Calculated properties

We ran LDA on the (001) surface of UMn4P2 in P42/mnm (7.1 Å film) (remark: doubtful) and found that its E_vac − EF is 4.20 eV.
When a (1 1 0)-oriented surface of tetragonal Y5Pd4In in P4/mmm, #123 (7.4 Å thick film) is calculated with HSE06, the E_vac − EF is 3.33 eV.
We ran HSE06 on a (0 0 1)-oriented surface of monoclinic Y3Sc2 in C2/c, #15 (12.4 Å thick film) and found that its E_vac − EF is 3.09 eV.
When the (110) surface of Ba2Au in Fd-3m (11.6 Å film) is calculated with PBEsol, the E_vac − EF is 2.48 eV.
We ran HSE12 on a (11-20)-oriented surface of trigonal FeCo5Pd2 in P3m1, #156 (3.8 Å thick film) (remark: doubtful: the cells may be in different spin or electronic states, so their differences needn't come from the stated change) and found that its E_vac − EF is 4.33 eV.
We ran r²SCAN on a (0 0 1)-oriented surface of orthorhombic Nb3Ru in Cmcm, #63 (6.8 Å thick film) and found that its E_vac − EF is 4.45 eV.
When a (010) film of Hf5TaC6 (about 15 Å thick ({110} on the underlying cubic axes)) is calculated with PBEsol, the E_vac − EF is 3.48 eV.
We ran vdW-DF3-opt2 on the (100) surface of Zr2AgAl2 in P4/mbm (16.6 Å film) and found that its E_vac − EF is 3.97 eV.